Computed values

We ran r2SCAN meta-GGA on CaScMn₄Si₄ (space group P4/mmm) and found that its ρ_calc is 4.20 g/cc, its decomposition energy (negative if stable) is 39 meV/atom, its cohesion energy is 4.27 eV/atom and its density of states at the Fermi energy is 0.59 per eV per atom.
When LiZrVO₄ (space group Imma) is calculated with r2SCAN+U+rVV10, the ρ_calc is 4.37 g/cc and the decomposition energy (negative if stable) is 114 meV/atom.
We ran r2SCAN meta-GGA on BiIrO₄ (space group C2/c) and found that its ρ_calc is 10.45 g/cc, its decomposition energy (negative if stable) is 7 meV/atom, its cohesion energy is 4.50 eV/atom and its density of states at the Fermi energy is 0.28 per eV per atom.
When InIrO4 (space group P2/c) is calculated with r2SCAN meta-GGA, the ρ_calc is 8.72 g/cc, the decomposition energy (negative if stable) is 81 meV/atom, the cohesion energy is 4.65 eV/atom and the density of states at the Fermi energy is 0.37 per eV per atom.
When CaZnGe (space group P-6m2) is calculated with r2SCAN meta-GGA, the ρ_calc is 4.53 g/cc, the decomposition energy (negative if stable) is 19 meV/atom, the cohesion energy is 3.09 eV/atom and the density of states at the Fermi energy is 0.26 per eV per atom.
When LiTb₃Al₂ (space group P-3m1) is calculated with r2SCAN meta-GGA, the ρ_calc is 6.18 g/cc, the decomposition energy (negative if stable) is 8 meV/atom and the density of states at the Fermi energy is 0.62 per eV per atom.
When Cu₈Ag (space group Immm) is calculated with r2SCAN meta-GGA, the ρ_calc is 9.37 g/cc, the decomposition energy (negative if stable) is 45 meV/atom, the cohesion energy is 3.74 eV/atom and the density of states at the Fermi energy is 0.28 per eV per atom.
When rock-salt LuSe (space group Fm-3m) is calculated with r2SCAN meta-GGA, the ρ_calc is 9.51 g/cc, the decomposition energy (negative if stable) is 48 meV/atom, the cohesion energy is 5.17 eV/atom and the density of states at the Fermi energy is 0.47 per eV per atom.